{"compound": "N2H4 adsorption complex on OH-covered amorphous SiO2, with 4.1 OH groups/nm²", "system": "coverage 0.69 per nm², intact", "method": "r2SCAN+rVV10", "remark": "one small patch, and a learned potential made the glass; the surface is metastable, as it has a lower form", "deformation energy of the substrate [eV]": 0.25, "adsorbate distortion energy [eV]": 0.00, "E_int between the deformed adsorbate and surface [eV]": -1.39, "non-local van der Waals contribution to the adsorption energy [eV]": -0.17, "adsorption ΔZPE [eV]": 0.10, "highest harmonic ν̃ of the adsorbate [cm⁻¹]": 3549}
{"compound": "Si2H6 on Si(110) terminated by one H atom per surface Si atom", "system": "coverage 0.80 per nm², intact", "method": "r2SCAN+rVV10", "deformation energy of the substrate [eV]": 0.00, "adsorbate distortion energy [eV]": 0.00, "E_int between the deformed adsorbate and surface [eV]": -0.22, "non-local van der Waals contribution to the adsorption energy [eV]": -0.17}